Computed values

Task: estimate the DD-RSH-CAM result for Cu on Al's site in GaAl3P4 [P-43m] (an ordered alloy) (remark: this method missed its lab check).
Answer: highest stable charge q 0.00 e and lower limit of the stable charge states -2 e